DFT results

With TASK, we obtain for O_i near the SiO2/Si0.5Ge0.5(001) interface, Si0.5Ge0.5 coherently strained to Si (distance to interface 1 = 2.4 Å, in a-SiO2, CN(Si) = 2 at q = 0, CN(Si) = 2 at q = -2) (remark: one site in one model; one charge is only metastable; includes a wider rearrangement of the stack; the defect moves or rebonds away from this site; not converged with the cell's size; its depth differs with its charge; the same calculation in HSE06 missed its lab check) a 0/-2 trap level above the Si0.5Ge0.5 valence band edge of -1.06 eV and a -1/-2 trap level above the Si0.5Ge0.5 valence band edge of -1.60 eV.

Calculations on a Si vacancy with added H near the interface of pseudomorphic Si0.5Ge0.5 on Si(001) (3.4 Å deep in Si, measured from interface 1) with HISS (remark: one site in one model; the same calculation in HSE06 missed its lab check) yield a 0/-1 trap level above the Si0.5Ge0.5 valence band edge of 0.59 eV.